Calculated properties

hybrid DFT (HSE06) predicts that calcium rhodium nickel silicide (CaRhNiSi2) (I-4m2, tetragonal) (remark: doubtful: it includes the strain energy of another functional's geometry) has a formation energy from the elements of -0.83 eV/atom.